DFT results

DFT-r2SCAN run on ScZr5N6 [#12], isolated Sr solute atom finished: solution energy of Sr relative to its pure element = -0.21 eV, solution energy of Sr at the solubility limit = 1.16 eV, ΔV per Sr atom = 8.2 Å³
DFT-r2SCAN run on Hf4TaN4 [I4/m], dilute Sr solute finished: solution energy of Sr relative to its pure element = 2.52 eV, solution energy of Sr at the solubility limit = 2.52 eV, ΔV per Sr atom = 8.1 Å³
DFT-r2SCAN run on Hf2MoC3 [P-3m1], dilute Sr solute finished: solution energy of Sr relative to its pure element = 3.61 eV, solution energy of Sr at the solubility limit = 3.92 eV, ΔV per Sr atom = 9.7 Å³